Computed values

Formula; System; Functional; Remark; Result
octafluorocyclobutane adsorbed on amorphous SiO2 with 4.1 OH per nm²; coverage 0.69 per nm², intact; RPBE-D3//r2SCAN+rVV10; "the same calculation in r2SCAN+rVV10 missed its lab check; one small patch, and a learned potential made the glass; the surface is metastable, as it has a lower form"; Ead (negative values indicate attraction to the surface) -0.35 eV
CH3NH2 on Si-terminated hexagonal MoSi2(10-11); -; optB88-vdW//rev-vdW-DF2; the same calculation in rev-vdW-DF2 missed its lab check; "adsorption energy, with more negative values meaning stronger binding -1.27 eV; formation energy (gas-phase references: CH4, NH3, H2) -0.24 eV"
O3 adsorbed on the clean p(2×2) Si0.5Ge0.5(100) surface with buckled dimers; coverage 0.82 per nm², intact; rev-vdW-DF2//r2SCAN+rVV10; "the same calculation in r2SCAN+rVV10 missed its lab check; one random arrangement of the alloy; at best metastable, as a reacted form is lower in r2SCAN+rVV10"; Ead (negative values indicate attraction to the surface) -3.99 eV
NH3 adsorbed on H-terminated diamond(111) (one H per surface C); coverage 1.14 per nm², intact; RPA+rSE@PBEsol//r2SCAN+rVV10; not checked against measurements; Ead (negative values indicate attraction to the surface) -0.11 eV
HF on mono-Cl-terminated Ge(100)-(2×1), both dimer atoms carrying one Cl each; coverage 0.78 per nm², intact; RPA+rSE@PBEsol//r2SCAN+rVV10; not checked against measurements; Ead (negative values indicate attraction to the surface) -0.42 eV
Zr(MeCp)2Me(OMe) adsorbed on hydroxylated α-Al2O3(0001), with 15.3 bridging OH per nm²; coverage 0.73 per nm², intact; ωB97M-V//r2SCAN+rVV10; not checked against measurements; Ead (negative values indicate attraction to the surface) -1.12 eV
adsorbed AlF3 on Al/Rh-terminated RhAl(110); -; r2SCAN+rVV10//rev-vdW-DF2; the same calculation in rev-vdW-DF2 missed its lab check; "adsorption energy, with more negative values meaning stronger binding -2.29 eV; formation energy E_f with respect to solid aluminum and gaseous HF and H2 -6.08 eV"
SiH2(NEt2)2 adsorbed on fluorinated monoclinic ZrO2(-111), with 18.0 F per nm²; coverage 0.75 per nm², intact; RPBE-D3//r2SCAN+rVV10; "not checked against measurements; the surface is metastable, as it has a lower form; a bond of the surface opens"; Ead (negative values indicate attraction to the surface) -0.89 eV
atomic O adsorbed on fluorinated rutile TiO2(110), with 5.2 terminal F and 5.2 bridging F per nm²; coverage 0.87 per nm²; RPBE-D3//r2SCAN+rVV10; "not checked against measurements; depends on the slab's thickness; the surface is metastable, as it has a lower form"; "Ead (negative values indicate attraction to the surface) -1.02 eV; energy of adsorption from half an isolated O2 molecule 1.88 eV"
CH3 adsorbed on Si/Ti-terminated C54-TiSi2(131) (axes a < b < c); -; r2SCAN+rVV10//rev-vdW-DF2; the same calculation in rev-vdW-DF2 missed its lab check; "adsorption energy, with more negative values meaning stronger binding -2.25 eV; formation energy relative to CH4(g) and H2(g) 0.10 eV"
atomic N adsorbed on bare β-Mo2N(001); coverage 0.69 per nm²; r2SCAN+rVV10; "this method missed its lab check; the surface is metastable, as it has a lower form"; "Ead (negative values indicate attraction to the surface) -5.96 eV; energy of adsorption from half an isolated N2 molecule -1.17 eV"
NH3/Pt(111), clean surface; coverage 0.94 per nm², intact; RPA@PBEsol//r2SCAN+rVV10; this method missed its lab check; Ead (negative values indicate attraction to the surface) -1.11 eV
EtNH2 adsorbed on TiN(111), with a full layer of NH in the places of the next N; coverage 1.08 per nm², intact; r2SCAN+rVV10; "not checked against measurements; an idealized termination"; Ead (negative values indicate attraction to the surface) -0.40 eV
Ru(CO)4 adsorbed on Ru/Si-terminated CsCl-type RuSi(110) precovered with 10.3 H per nm²; 0.97 nm² cell; optB88-vdW//rev-vdW-DF2; "the same calculation in rev-vdW-DF2 missed its lab check on clean surfaces; the layer rearranges into a higher form than its reference, and a lower one may exist; it may split as it lands"; "adsorption energy, with more negative values meaning stronger binding -2.80 eV; ΔE_ads relative to the clean surface (positive = weaker adsorption) 0.44 eV"
SF6 adsorbed on amorphous HfO2 with 6.7 OH per nm²; coverage 0.84 per nm², intact; ωB97M-V//r2SCAN+rVV10; "not checked against measurements; one small patch, and a learned potential made the glass"; Ead (negative values indicate attraction to the surface) -0.48 eV
Ti(CH3)2Cp2 adsorbed on Al-terminated Al3Ti(110) precovered with 2.7 CH3CH(CH2)CH3 per nm²; 1.87 nm² cell; optB88-vdW//rev-vdW-DF2; "the same calculation in rev-vdW-DF2 missed its lab check on clean surfaces; the program warned about an electronic state; an adsorbed state may be short-lived; it may split as it lands"; adsorption energy, with more negative values meaning stronger binding -1.21 eV
PH3/AlN(10-10) adsorption system with a bare substrate; coverage 1.08 per nm², intact; ωB97M-V//r2SCAN+rVV10; not checked against measurements; Ead (negative values indicate attraction to the surface) -1.08 eV
InCl3 adsorption on OH- and H-covered Si(100)-2×1, one OH and one H per dimer, all OH on the same side of the row; coverage 0.85 per nm², intact; RPBE-D3//r2SCAN+rVV10; "not checked against measurements; counts from the monomer, though the vapour can be largely dimers"; Ead (negative values indicate attraction to the surface) -1.15 eV
SiCl4-adsorbed slab of hydroxylated β-Ga2O3(010) with 5.8 terminal OH and 5.8 bridging OH per nm²; coverage 0.73 per nm², intact; rev-vdW-DF2//r2SCAN+rVV10; "not checked against measurements; at best metastable, as a reacted form is lower in r2SCAN+rVV10; a bond of the surface opens"; Ead (negative values indicate attraction to the surface) -0.85 eV
AlH3(N(CH3)3) adsorbed on Rh(111); -; RPBE//rev-vdW-DF2; the same calculation in rev-vdW-DF2 missed its lab check; "adsorption energy, with more negative values meaning stronger binding -2.84 eV; energy of formation from Al(s), CH4(g), NH3(g) and H2(g) 0.53 eV"
adsorbed ZrCl4 on the distorted bare c-TaN(100) surface; coverage 0.65 per nm², intact; RPA@PBEsol//r2SCAN+rVV10; "not checked against measurements; the thin slab distorts; the surface is metastable, as it has a lower form"; Ead (negative values indicate attraction to the surface) -4.31 eV
BuOH adsorbed on W(110), with half a layer of O in threefold hollows (2×1); coverage 0.88 per nm², intact; rev-vdW-DF2; not checked against measurements; Ead (negative values indicate attraction to the surface) -1.04 eV
Zr(NMe2)4 adsorbed on 4H-SiC(0001), with one OH on each top Si atom; coverage 1.02 per nm², intact; ωB97M-V//r2SCAN+rVV10; "not checked against measurements; an idealized termination; at best metastable, as a reacted form is lower in r2SCAN+rVV10"; Ead (negative values indicate attraction to the surface) -1.01 eV
SiCl3CH2CHCH2 adsorbed on Co/Si-terminated CoSi(100); -; RPBE//rev-vdW-DF2; "the same calculation in rev-vdW-DF2 missed its lab check; an adsorbed state has a lower form, perhaps behind a barrier"; "adsorption energy, with more negative values meaning stronger binding -0.11 eV; formation energy referenced to gas-phase CH4, SiH4, HCl and H2 1.02 eV"